Simulation summary

Task: estimate the r2SCAN+rVV10 result for the palladium chromium telluride PdCrTe4 (P2/m).
Answer: exfoliation energy (E_exf) 29.88 meV Å⁻²

Q: What does r²SCAN give for intermetallic Y4CoCu3 (Pmm2)?
A: The shear modulus μ is 22 GPa and the modulus of elasticity is 60 GPa.

Task: estimate the r2SCAN+rVV10 result for a (110) slab of SrCdGeS4 (Ama2).
Answer: EA (semi-local DFT) 3.83 eV and depth of the valence band maximum below the vacuum level in semilocal DFT 6.47 eV

Q: What does r2SCAN+D4 give for CdI2-type zirconium ditelluride?
A: The shear modulus μ is 18 GPa and the modulus of elasticity is 44 GPa.

Q: What does r²SCAN give for the hafnium titanium nitride HfTi2N3 (P-3m1)?
A: The shear modulus μ is 186 GPa and the modulus of elasticity is 456 GPa.

Task: estimate the r2SCAN+rVV10 result for stibnite-type BiSbSe3.
Answer: mass density 6.67 g/cm³, energy relative to competing phases 10 meV atom⁻¹ and energy of cohesion 3.04 eV/atom

Task: estimate the r²SCAN result for a (201) slab of calcium copper silicide CaCu2Si (Pnma).
Answer: workfunction 3.3 eV

Task: estimate the rev-vdW-DF2 result for 1T-SnSe2 (P-3m1).
Answer: heat of formation -0.3 eV/atom
Experiment gives it a formation enthalpy of -124.7 kJ/mol, or -0.4308 eV/atom (298 K).

Task: estimate the r²SCAN result for GdWGe (P4/nmm).
Answer: heat of formation -0.4 eV/atom

Task: estimate the r2SCAN+rVV10 result for Te2O5 (P21).
Answer: compression modulus 56 GPa

Q: What does r2SCAN+rVV10 give for intermetallic Fe4Co (I4/mmm)?
A: The heat of formation is -0.1 eV/atom.

Q: What does r2SCAN+D4 give for PS (Pbcn)?
A: The mass density is 2.41 g/cm³ and the energy relative to competing phases is 68 meV atom⁻¹.
When PS (phase not stated) is measured, the density is 2.22 g/cm³ (298 K).

Task: estimate the r2SCAN+U result for weberite-type Na2NiCrF7.
Answer: mass density 3.55 g/cm³ and energy relative to competing phases 2 meV atom⁻¹

Q: What does r2SCAN+rVV10 give for the scandium titanium nitride ScTiN2 (R-3m)?
A: The atomic volume is 10 Å³ per atom.

Task: estimate the DFT-LDA result for the tungsten aluminum silicide WAlSi (P3212).
Answer: mean formation energy of a set of vacancies 2.42 eV

Task: estimate the r²SCAN result for a neutral O vacancy in cobalt aluminum oxide Co2AlO4 (Imma) (oxygen-rich environment).
Answer: E_f 4.8 eV